DFT-r2SCAN predicts that KZnGaP₂ [I4̄m2] (remark: the crystal is unstable) has a reaction energy for release of solid zinc of 0.16 eV per Zn atom.